Computed values

## interstitial hydrogen near the interface between SiO₂ and Ge(001), host a-SiO₂, depth from interface 2: 0.4 Å, bonded neighbors: 1 O at q = +1, 1 O at q = -1
r2SCAN meta-GGA results
remark: one site in one model; includes a wider rearrangement of the stack; its rebonding leaves an atom further out short of a bond; the H stays a proton, with its electrons on the stack's own atoms; its depth differs with its charge; the same calculation in HSE06 missed its lab check
effective correlation energy U (charge 0): -0.79 eV

## silicon (100)-(2×1) surface with one OH group and one hydrogen atom per dimer and the groups lined up on one side of the row, band of the rock of CH3 bonded to C (mixed with the C-C stretch of CH3 bonded to C; N-C stretch of CH2 bonded to C and N; the 2nd highest in wavenumber of 3 such; one mode per cell) at the reacting site after the step O-H* + Hf(NEtMe)4 → O-Hf(NEtMe)3* + HNEtMe, in-plane cell area of 1.2 nm²
DFT (PBEsol) results
remark: the product may have lower forms
harmonic wavenumber: 878 cm-1

## Cl/TaSi₂(101̄2) (adatom, Si-terminated surface, preadsorbed F at 15.7 nm⁻²), in-plane cell area 1.53 nm²
rev-vdW-DF2 results
remark: this method missed its lab check on clean surfaces; the surface itself rearranges; the layer rearranges into a lower form than its reference; the search may have missed a lower arrangement of the layer; may include a further rebuilding of the surface
adsorption energy (negative if bound): -2.61 eV
change in adsorption energy from the clean surface (positive if weaker): 1.02 eV

## interstitial metal atom, Pt, in a-SiN:H with hydrogen concentration of 20 at.%, energetically preferred site of each cell, arithmetic mean over cells
HSE06 on r2SCAN geometries results
remark: not checked against measurements; the glass is a bond-switching model; charge or spin leaves the guest in some cells; this method may prefer other sites; the guest binds to a flaw of the glass in some cells
transition level above valence band (+4/+2): 0.08 eV

## the aqueous cleavage of the Si-O bond of Si(OH)2F-OSi(OH)3 (a cluster model of SiO2) by F⁻, 4 further explicit waters, etchant at 1 mol/L, associative path
ωB97M-V/C-PCM//B3LYP-D4 results
remark: this method missed its lab check; the change with temperature is unreliable
log10 of the Eyring rate per bond in s⁻¹ (80 °C, 1 mol/L of etchant): 3.9

## (0001) surface of β-Si₃N₄ terminated by F (6.0 nm⁻²) and NH (6.0 nm⁻²), etch step (*N)2(*NH)SiF + HF(g) + HF(g) → (*N)(*NH)SiF2 + *NH + HF(g) (HF breaking the Si-N back bond (to *N), with a second HF as the proton's relay), simulation cell of 1.50 nm²
RPBE//r2SCAN+rVV10 results
remark: not checked against measurements
co-adsorption energy of both molecules before reaction (negative if bound): -0.18 eV

## amorphous HfO2 with 6.7 F per nm², O atom (bonded to C) of intact adsorbed CO2, coverage 0.84 per nm²
r2SCAN ΔSCF on r2SCAN+rVV10 geometries results
remark: its lab check passed, but had no case like this; one small patch, and a learned potential made the glass; the surface is metastable, as it has a lower form; a bond of the surface opens
initial-state part of the O 1s shift (relative to the substrate's own line): 3.36 eV

## Hf [P6₃/mmc], iridium on a hafnium site at an I2-type (0001) stacking fault
r2SCAN meta-GGA results
distance from Ir to its nearest atom (on the site nearest the fault plane): 2.671 Å
distance from Ir to its nearest atom (far from the fault): 2.641 Å
relaxation volume (far from the fault): -8.0 Å³

## Si₂W [I4/mmm], interstitial H (Hᵢ) diffusion, along [001], the slowest diffusion direction, tunneling neglected
r2SCAN+rVV10 + harmonic transition-state theory on rescaled r2SCAN geometries and vibrations results
remark: not checked against measurements
log10 of the diffusivity in m²/s (100 °C): -15.3
log10 of the diffusivity in m²/s (400 °C): -10.9
log10 of the diffusivity in m²/s (800 °C): -8.8
activation energy of diffusion (Arrhenius slope at 400 °C): 0.74 eV
log10 of the diffusion prefactor D0 in m²/s (400 °C): -5.3

## 4H-SiC [P63mc], Ga on Si's site next to Mg on Si's site, 4H polytype, charge 0, spin 3/2, on the hexagonal site of Si and the quasi-cubic site of Si, about Cs symmetry, nucleus: Si with 4 C at 1.86 to 1.88 Å, 3.89 Å from the atom with the most spin, mean of 2 alike
r2SCAN on HSE06 geometries results
net spin on the atom (in its Voronoi cell): 0.005 electrons

## CH₃ adsorbed on the Rh(111) surface precovered with 11.9 × 10^14 O atoms/cm², in-plane cell area 1.01 nm²
optB88-vdW//rev-vdW-DF2 results
remark: the same calculation in rev-vdW-DF2 missed its lab check on clean surfaces
adsorption energy (negative if bound): -1.88 eV
change in adsorption energy from the clean surface (positive if weaker): 0.11 eV

## bare, unpassivated (101̄0) GaN, F atom (in F3S; bonded to S; F-S 1.56 Å; one of 2 alike) of reacted SF6 (split into F3S (on N), F (on N) and 2 × F (on Ga)), 1.01 nm⁻² coverage
r2SCAN on r2SCAN+rVV10 geometries results
remark: other products may be lower; less sure, as electrons probably drifted into a level that the hole pulls down
Bader charge of F (with the core hole, counting its charge): 0.02 e
adsorbate's gain of Bader electrons with the core hole (which overstates the charge transfer): 0.34

## CHf [Fm3̄m], Al-on-C substitution
RPBE on r2SCAN geometries results
remark: not checked against measurements
solution energy (against bulk Al and diamond): 4.83 eV

## amorphous Ga2O3, O atom (bonded to 3 Ga; 3.77 Å from the defect) at an O vacancy holding one H (charge +1; as H on metal; the missing O was bonded to 3 Ga; nearest metals Ga at 1.9 Å, Ga at 1.9 Å, Ga at 2.2 Å, Ga at 3.2 Å and Ga at 3.4 Å)
HSE06 on r2SCAN geometries results
remark: such values missed their lab check; a learned potential made the glass
quadrupole coupling C_Q of ¹⁷O: 6.69 MHz

## all-amorphous Al₂O₃-on-InGa₃Zn₂O₈ stack, O atom (bonded to 3 Al at 1.79 to 1.82 Å; 2.6 Å from the defect's centre; 5.3 Å into the amorphous Al2O3 from the other interface) at an O vacancy with added N (charge 0; spin moment 1 μB; 5.2 Å into the amorphous Al2O3 from the interface) in a stack
PBEsol ΔSCF on HSE06 geometries results
remark: atoms' shifts narrowly missed their lab check; one small model of the interface; the mean of any spin-split line; includes a wider rearrangement of the stack
core-level O 1s binding-energy shift (relative to the mean line inside the amorphous Al2O3 without the defect): -0.19 eV

## α-quartz O₂Si [P3₂21], complex of interstitial Cu and a Sn-on-Si substitution, charge +2, spin 1/2, about C1 symmetry, nucleus: O with 1 Si at 1.67 Å, 1 Sn at 1.97 Å and 1 Cu at 2.09 Å, 2.09 Å from the atom with the most spin
PBEsol on HSE06 geometries results
isotropic ¹⁷O hyperfine coupling a: -35.2 MHz
axial ¹⁷O hyperfine coupling b (A∥ = a + 2b): -11.6 MHz
quadrupole coupling eQVzz/h of ¹⁷O: 5.60 MHz
net spin on the atom (in its Voronoi cell): 0.068 electrons